When the Cu4ErBa2O8 (110) surface [Cmmm, #65] (outermost layer CuO, subsurface O) is calculated with DFT (r2SCAN), the surface relaxation Δz of the outer Cu atoms (relative to the slab center, outward positive) is -0.11 Å and the surface relaxation Δz of the outer O atoms (relative to the slab center, outward positive) is -0.17 Å.
We ran r2SCAN with HSE06 band edges on the Ti self-interstitial (Ti_{i}) in ordered inverse spinel zinc orthotitanate (under the most favorable growth conditions for the defect) (remark: further charges may be stable) and found that its formation energy with the Fermi level at midgap is -0.38 eV.
We ran r2SCAN with HSE06 band edges on N on O's site in Zn2AlO2N [Cmc21] (in equilibrium with the phases into which the crystal would decompose) and found that its defect formation energy at the valence band maximum (q = +1) is 0.69 eV, its defect formation energy at the valence band maximum (q = 0) is 1.39 eV and its defect formation energy at the valence band maximum (q = -1) is 2.88 eV.
When the orthorhombic bismuth chromite (010) surface (outermost layer half a plane of BiO, subsurface O) is calculated with r2SCAN+U, the surface relaxation Δz of the outer Bi atoms (relative to the slab center, outward positive) is 0.05 Å and the surface relaxation Δz of the outer O atoms (relative to the slab center, outward positive) is -0.17 Å.
When a vacancy on the Sr sublattice (V_{Sr}) in TaInSr2O6 [I4/m, #87] is calculated with r2SCAN with HSE06 band edges (remark: The perfect crystal gains by a distortion that a defect or a carrier set off in another calculation, so it is probably unstable at 0 K, and these numbers are for the undistorted form), the emission bandwidth at room temperature for electron capture by a center of charge -1 is 0.69 eV.
When a neutral vacancy on the S sublattice (V_{S}) in ordered Sb2Se0.75S2.25 [P-1, #2] (Wyckoff 2i, x = 0.48, y = 0.81, z = 0.21, sulfur-rich growth) is calculated with r2SCAN+rVV10, the formation energy before relaxation is 2.15 eV and the total moment difference (final − initial) is 0.0 μB.
We ran r2SCAN+rVV10 on the (100) surface of LiLaBi2 [P4/nmm] (ending in LiLaBi2 over LiLaBi2) and found that its surface energy σ is 1.06 J m-2.
We ran r2SCAN with HSE06 band edges on a Li interstitial defect (Li_{i}) in hexagonal dysprosium(III) oxide (under the most favorable growth conditions for the defect) (remark: further charges may be stable) and found that its formation energy with the Fermi level at midgap is 0.22 eV.
We ran hybrid DFT (HSE06) on the 57R-silicon carbide (10-14) surface (outermost layer Si (out of Si4C4), subsurface C (out of SiC), Si (out of SiC), half a plane of Si4C4, 2 C (out of SiC2), 2 Si, C, Si, half a plane of C, SiC (out of Si2C) and Si, from the bulk band edges) and found that its EA is 3.39 eV. Experiment gives SiC (4H, P63mc) an electron affinity of 3.4 eV.
When a neutral vacancy on the Cd sublattice (V_{Cd}) in CdAs [Pbca, #61] (Cd-rich chemical potentials) is calculated with DFT (r2SCAN), the E_form is 1.31 eV.
When Si replacing vanadium (Si_{V}) in V2Te2O9 [P2_1/c, #14] (4e site (0.29, 0.54, 0.26)) is calculated with r2SCAN with HSE06 band edges, the unpaired-spin count for q = +2 is 1, the unpaired-spin count for q = +1 is 0.00, the unpaired-spin count for q = 0 is 1 and the unpaired-spin count for q = -1 is 0.00.
When a neutral vacancy on the Te sublattice (V_{Te}) in NiAs-type manganese(II) telluride (Te-rich chemical potentials) is calculated with r2SCAN+rVV10, the formation energy before relaxation is 3.71 eV and the total moment difference (final − initial) is 0.0 μB.